First-principles data

Task: estimate the transition-state theory on rev-vdW-DF2//r²SCAN+rVV10 result for the reaction O-H* + Hf(NEtMe)4 → O-Hf(NEtMe)3* + HNEtMe (Hf(NEtMe)4 = tetrakis(ethylmethylamido)hafnium) at a full inhibitor layer of bis(dimethylamino)dimethylsilane (bound by SiMe2(NMe2)2 + H* → SiC4H12N* + C2H7N; 1.7 per nm²) on non-crystalline HfO2 with 6.7 surface OH groups per square nanometer (1.19 nm² slab cell, gas phase at 10 Pa) (remark: not checked against measurements; a surface atom is drawn up, over an unknown barrier; an unconfirmed saddle; one patch of a glass that a learned potential made; with estimated vibrations).
Answer: log10 of the rate constant of the reaction from the adsorbed state in s⁻¹ (250 °C) -6.4, log10 of the reverse rate constant in s⁻¹ (250 °C) 3.7 and log10 of the reaction probability per collision (250 °C) -19.8

Task: estimate the transition-state theory on rev-vdW-DF2//r²SCAN+rVV10 result for the reaction [C3H5O]* + Hf(NMe2)4 → NMe2* + [C3H5O]Hf(NMe2)3* (Hf(NMe2)4 = tetrakis(dimethylamido)hafnium) at a full inhibitor layer of acetone (bound by acetone → C3H5O* + ½ H2; 4.7 per nm²), less one molecule per cell, on clean W(110) surface (1.48 nm² slab cell, gas phase at 10 Pa) (remark: not checked against measurements; an unconfirmed saddle; with estimated vibrations).
Answer: log10 of the rate constant of the reaction from the adsorbed state in s⁻¹ (250 °C) -7.9

Task: estimate the transition-state theory on HSE06-D3(BJ)//r²SCAN+rVV10 result for the reaction Cl* + Hf(MeCp)2Me(OMe) → Me* + Hf(MeCp)2Cl(OMe) (Hf(MeCp)2Me(OMe) = methoxo(methyl)bis(methylcyclopentadienyl)hafnium) on α-cristobalite SiO2(101) with 4.9 Cl per nm² (1.63 nm² cell, gas at 10 Pa) (remark: r2SCAN+rVV10 missed its lab check on sticking probabilities; a higher saddle may lie on the way; with estimated vibrations).
Answer: log10 of the rate constant of the reaction from the adsorbed state in s⁻¹ (250 °C) -1.5

Task: estimate the transition-state theory on optB88-vdW//r²SCAN+rVV10 result for the reaction [C8H20NSi]* + HfCl4 → Cl* + [C8H20NSi]HfCl3* at a full inhibitor layer of butyl(dimethylamino)dimethylsilane (bound by SiMe2(nBu)(NMe2) → SiC8H20N* + ½ H2; 1.3 per nm²) on clean Cu(111) surface (1.48 nm² slab cell, gas phase at 10 Pa) (remark: not checked against measurements; with estimated vibrations).
Answer: log10 of the rate constant of the reaction from the adsorbed state in s⁻¹ (250 °C) 1.6

Q: What does transition-state theory on optB88-vdW//r²SCAN+rVV10 give for the reaction Mo(CO)6 → Mo(CO)5* + CO* at a full inhibitor layer of butanal (bound by butanal → C4H7O* + ½ H2; 5.6 per nm²), less one molecule per cell, on clean TiN(100) (1.78 nm² slab cell, gas phase at 10 Pa) (remark: not checked against measurements; other bonds change too; the inhibitors move aside, over an unknown barrier; with estimated vibrations)?
A: The log10 of the rate constant of the reaction from the adsorbed state in s⁻¹ (250 °C) is -6.2.

Task: estimate the transition-state theory on rev-vdW-DF2//r²SCAN+rVV10 result for the reaction Ru(acac)3 → Ru(acac)2* + acac* (Ru(acac)3 = tris(acetylacetonato)ruthenium) at a full inhibitor layer of acetic acid (bound by AcOH → C2H3O2* + ½ H2; 7.6 per nm²) on clean Ru(0001) surface (1.57 nm² slab cell, gas phase at 10 Pa) (remark: not checked against measurements; a surface atom is drawn up, over an unknown barrier; from a constrained structure, not a true saddle; with estimated vibrations).
Answer: log10 of the rate constant of the reaction from the adsorbed state in s⁻¹ (250 °C) -46.2